First-principles data

crystal, theory, remark, grain boundary energy [J/m²]
Σ3 [1-10] asymmetric tilt grain boundary with boundary planes (44-5) and (-2-27) in bcc W, RPBE, the same calculation in r2SCAN missed its lab check, 1.072